According to DD-PBE0 on HSE06 geometries, Y on Al's site next to interstitial N in wurtzite AlN (space group P63mc) (charge +2, spin 1/2, about C1 symmetry, nucleus: N with 1 N at 1.19 Å, 1 Al at 1.88 Å and 1 Y at 2.35 Å, part of the defect and with the most spin) has an isotropic hyperfine parameter A_iso of ¹⁴N of 15.7 MHz, an axial part b of the ¹⁴N hyperfine interaction (A∥ = a_iso + 2b) of 30.1 MHz, a CQ(¹⁴N) of 4.74 MHz and a Voronoi atomic spin population ρ of 0.528 electrons. At the DD-PBE0 on HSE06 geometries level, Pd on Ga's site in wurtzite GaN (space group P63mc) (charge +1, spin 1, about C3v symmetry, nucleus: N with 4 Ga at 1.93 to 1.95 Å, 4.92 Å from the atom with the most spin, mean of 6 alike) shows an isotropic hyperfine parameter A_iso of ¹⁴N of 1.54 MHz, an axial part b of the ¹⁴N hyperfine interaction (A∥ = a_iso + 2b) of 0.62 MHz, a CQ(¹⁴N) of 0.11 MHz and a Voronoi atomic spin population ρ of 0.022 electrons. According to r2SCAN on HSE06 geometries, the Si_B–v_N pair in hexagonal boron nitride (at the measured lattice, charge +1, spin 1/2, about C2 symmetry, nucleus: N with 2 B at 1.44 to 1.47 Å and 1 Si at 1.71 Å, 2.83 Å from the atom with the most spin, mean of 2 alike) (remark: in a test radical the isotropic part was over 25% off the all-electron value) has an isotropic hyperfine parameter A_iso of ¹⁴N of 6.35 MHz and an axial part b of the ¹⁴N hyperfine interaction (A∥ = a_iso + 2b) of 1.56 MHz.